Calculated properties

| Crystal | Space group | System | Theory | Remark | avg. phonon-defect relaxation rate 1/τ_def (f = 2 THz) [ns⁻¹] | avg. phonon-defect relaxation rate 1/τ_def (f = 3 THz) [ns⁻¹] | avg. phonon-defect relaxation rate 1/τ_def (f = 4 THz) [ns⁻¹] | avg. phonon-defect relaxation rate 1/τ_def (f = 6 THz) [ns⁻¹] | avg. phonon-defect relaxation rate 1/τ_def (f = 8 THz) [ns⁻¹] | avg. phonon-defect relaxation rate 1/τ_def (f = 12 THz) [ns⁻¹] |
|---|---|---|---|---|---|---|---|---|---|---|
| 4H-SiC | P63mc | Zn on Si's site, 4H polytype, hexagonal (h) Si site, neutral, 2 unpaired electrons, 1e20 defects/cm³ | HSE06 (partly with r2SCAN force constants) + T-matrix and Boltzmann transport | the same calculation in r2SCAN missed its lab check; leaves out scattering by the defect's spin or reorientation; rough, as its electronic state depends on the k-points | 0.76 | 6.8 | 110 | 120 | 100 | 140 |